Simulation summary

* BaGa₂In₂ (I4/mmm, tetragonal): r2SCAN a-axis length 4.787 angstrom, c lattice constant 11.30 angstrom, theoretical density 6.494 g/cm^3, average nearest-neighbor distance ⟨dNN⟩ 2.882 angstrom, minimum first-shell coordination distance d_min of Ba 3.616 angstrom, maximum distance from Ba to its first-shell neighbors 3.703 angstrom
* Ba₂Bi₂O₂S₂Te (C2/m, monoclinic): r2SCAN frequency of the highest optical mode at Γ in the computed cell 566.4 cm⁻¹
* ordered NaTa₀.₅Nb₀.₅O₃ (Imm2, orthorhombic): MACE-MPA-0 (machine-learned potential) formation enthalpy -2.68 eV/atom
* ordered In₀.₅Ga₀.₅Te (Cm, monoclinic): PBEsol formation enthalpy -0.24 eV/atom